| Formula | Space group | Theory | Result |
|---|---|---|---|
| rhombohedral Ni₃InPbS₂ | R-3m | r2SCAN, from the Fermi surface | direction-averaged plasma frequency 3.52 eV |
| orthorhombic Na₄SnSb₃ | Pmm2 | PBE | cell volume per atom 27.3 Å3/atom |
| tetragonal Er₂AlGe₂ | P4/mbm | r2SCAN | crystal density 8.29 g/cm3; E_hull (compound itself excluded from the hull) 19 meV atom⁻¹; D(EF) 0.31 per eV per atom |
| tetragonal Y₂Mg₃Pd | P4/mmm | PBEsol | crystal density 4.19 g/cm3; D(EF) 0.56 per eV per atom |